DFT results

Calculations on Ta$_2$VNbO$_{10}$ (tantalum vanadium niobium oxide) (Amm2, #38) with WC (remark: doubtful: the cell and its end members may not have kept one structure) yield a formation energy referenced to the Amm2 phases of Ta$_3$NbO$_{10}$ and V$_3$NbO$_{10}$ of 15.48 meV/atom.
With DFT-HSE06, we obtain for ordered Ta$_{0.5}$Nb$_{0.5}$VO$_5$ (Amm2, #38) (remark: doubtful: it includes the strain energy of another functional's geometry) a formation energy referenced to the Amm2 phases of Ta$_3$NbO$_{10}$ and V$_3$NbO$_{10}$ of 17.90 meV/atom.